Formula; Case; Theory; Remark; Core-level Ir 4f7/2 binding energy (from the Fermi level, calibrated to one measured line) [eV]; Core-level Ir 4f7/2 binding-energy shift (relative to the substrate's own line) [eV]; Initial-state part of the Ir 4f7/2 shift (relative to the substrate's own line) [eV]; Final-state (screening) part of the Ir 4f7/2 shift (relative to the substrate's own line) [eV]
bare Ir(111) surface; "surface Ir atom (bonded to 9 Ir, and to C of the adsorbate; 0.1 Å above the adsorbate-free surface's top heavy atom) beside intact adsorbed CoCp(CO)2, adsorbed at an areal density of 0.98/nm²"; r²SCAN ΔSCF on r²SCAN+rVV10 geometries; "its lab check passed, but had no case like this; partly dissociated, with a bond stretched by over 18%; at best metastable, as a reacted form is lower"; 60.38; -0.43; -0.51; 0.08